{"formula": "MgTe₂", "sg": "No. 166", "xc": "DFT (PBEsol)", "remark": "doubtful", "DOS within ~0.2 eV of E_F [states/eV per atom]": 0.132}